{"formula": "InGaZnO4 (amorphous, quench rate = 3 K/ps)", "case": "O atom (bonded to 2 In and 1 Ga; 3.07 Å from the defect) at interstitial H (charge -1; as H on metal; nearest metals Ga at 1.7 Å, Zn at 1.9 Å, Ga at 2.4 Å, Ga at 2.6 Å and Ga at 3.2 Å)", "xc": "LAK on r2SCAN geometries", "remark": "such values missed their lab check; a learned potential made the glass; usually not the lowest form at this charge", "NQCC C_Q for ¹⁷O [MHz]": 4.98}